Calculated properties

We ran rev-vdW-DF2//r2SCAN+rVV10 on the reaction Ru(EtCp)2 → C14H17Ru* + H* (by C-H scission, on the surface's metal atoms; Ru(EtCp)2 = bis(ethylcyclopentadienyl)ruthenium) on Ru(0001) with a (2×2) overlayer of 0.25 ML O in hcp hollow sites (cell footprint 1.01 nm²) (remark: not checked against measurements) and found that its ΔE, separated reactants → adsorbed products, annealed surface is -1.12 eV.